At the r2SCAN level, the (100) face of Zn₂CdTe₃ [Cmc2₁] (film 6.6 angstroms in thickness) shows an ionization potential of 5.8 eV.